DFT results

1. Dy1 Hf1 I1 N2 in No. 156: HSE06 hybrid DFT (remark: 4f levels left out) calculated least direct gap 3.09 eV
2. Hf6CI12 in R-3: HSE06 hybrid DFT calculated least direct gap 0.81 eV
3. lithium thulium magnesium sulfide (LiTmMgS3) in No. 44: HSE06 hybrid DFT (remark: 4f levels left out) calculated least direct gap 3.37 eV, calculated band gap with spin-orbit coupling 3.10 eV
4. CALYO (CaYAlO4) in No. 107: HSE06 hybrid DFT calculated least direct gap 5.75 eV, calculated band gap with spin-orbit coupling 5.14 eV
5. ordered TaFe2Ga0.5Al0.5 in No. 123: HSE06 hybrid DFT calculated least direct gap 1.78 eV, calculated band gap with spin-orbit coupling 1.56 eV
6. Cd1 Sb2 Si1 in No. 122: HSE06 hybrid DFT calculated least direct gap 0.88 eV, density 5.27 g/cm³, energy above competing phases 67 meV/atom
7. B3 F3 O3 in No. 167: HSE06 hybrid DFT calculated least direct gap 9.13 eV
8. calcium metaborate (CaB2O4) in No. 60: PBE0 calculated least direct gap 7.96 eV, density 2.68 g/cm³, energy above competing phases 24 meV/atom [experiment: density = 2.715 g/cm³ (single crystal, X-ray density, X-ray diffraction)]
9. Si5As2 in Cmcm: HSE06 hybrid DFT calculated least direct gap 0.95 eV
10. ZnTa2O6 in P42212: r2SCANh calculated least direct gap 4.51 eV, calculated band gap with spin-orbit coupling 4.33 eV, density 8.10 g/cm³, energy above competing phases 45 meV/atom [experiment: ZnTa2O6 (Pbcn): band gap = 4.36 eV]
11. LaAlN2 in Pna21: HSE06 hybrid DFT calculated least direct gap 2.98 eV, calculated band gap with spin-orbit coupling 2.87 eV
12. strontium gold bismuth antimonide (Sr10Au5Bi2Sb3) in No. 139: HSE06 hybrid DFT calculated least direct gap 0.83 eV
13. zinc beryllium oxide (Zn2BeO3) in No. 44: HSE06 hybrid DFT calculated least direct gap 3.59 eV
14. O8 S2 Te1 in No. 15: HSE06 hybrid DFT calculated least direct gap 5.13 eV, calculated band gap with spin-orbit coupling 5.04 eV
15. Bi2OSe2 in P4/nmm: HSE06 hybrid DFT calculated least direct gap 1.11 eV
16. beryllium cobalt sulfide (Be3CoS4) in No. 121: HSE06 hybrid DFT calculated least direct gap 3.18 eV